Calculated properties

interstitial H defect in the near-interface region of an amorphous SiO2/monolayer MoS2 stack, 5.1 Å into the amorphous SiO2 from interface 2, bonded to 1 O at charge +1, bonded to 1 Si at charge -1 by HSE06+D3(BJ) (remark: one site in one model; its depth differs with its charge) → total spin magnetic moment (q = -1) 0.00 μ_B, shortest bond length of the H atom, to Si, charge state -1 1.478 Å, IAO charge on the hydrogen atom (q = -1) -0.22 e
a-In–Ga–Zn–O with cation ratio In:Ga:Zn = 1:1:4, Zn atom (bonded to 4 O at 1.89 to 2.03 Å), defect-free, quenched sample 6 by HSE06 on r²SCAN geometries (remark: such values missed their lab check; a learned potential made the glass) → ⁶⁷Zn NMR quadrupolar coupling parameter C_Q -19.6 MHz